Simulation summary

Al2 In1 P2 Sb1 (space group P3m1) | r2SCAN | density of states within about 0.2 eV of the Fermi level: 0.064 states/eV per atom
Au1 Ba1 Mg1 (space group P4/nmm) | HSE06 | density of states within about 0.2 eV of the Fermi level: 0.611 states/eV per atom
ZrAu2 (space group I4/mmm), (100) surface, 7.1 Å film | LDA | density of states within about 0.2 eV of the Fermi level: 0.860 states/eV per atom
Ge4 Mo2 Si2 W1 (space group Fmm2), (110) face, 8.0 Å thick film | r²SCAN+SOC | density of states within about 0.2 eV of the Fermi level: 0.451 states/eV per atom
gallium(III) antimonide (GaSb) (space group I-4m2), (100) face, 13.6 Å thick film | r²SCAN+rVV10 | density of states within about 0.2 eV of the Fermi level: 0.422 states/eV per atom
Ag4 Cu1, (001) slab, ~11 Å thick ({103} of the parent tetragonal lattice), outermost Ag replaced by Pd | HISS | density of states within about 0.2 eV of the Fermi level: 0.189 states/eV per atom
Nb2 V1 W1 (space group Fm-3m), (110) face, 4.5 Å thick film | r2SCAN | density of states within about 0.2 eV of the Fermi level: 1.556 states/eV per atom
Au1 Ca1 Sn1 Y1 (space group F-43m), (110) face, 7.8 Å thick film | mBEEF (remark: doubtful) | density of states within about 0.2 eV of the Fermi level: 0.366 states/eV per atom
Pd2AuCu3 (space group P4/mmm), (110) surface, 8.6 Å film | HSE12s | density of states within about 0.2 eV of the Fermi level: 0.178 states/eV per atom
NbW3Mo2 (space group Imma), (010) surface, 9.5 Å film | r²SCAN+SOC | density of states within about 0.2 eV of the Fermi level: 0.783 states/eV per atom
LaSc2Al2 (space group P4/mbm) | r2SCAN | density of states within about 0.2 eV of the Fermi level: 0.834 states/eV per atom
Ag1 F4 Mg1 (space group P2_1/c), (001) face, 5.4 Å thick film | HSE12 | density of states within about 0.2 eV of the Fermi level: 0.527 states/eV per atom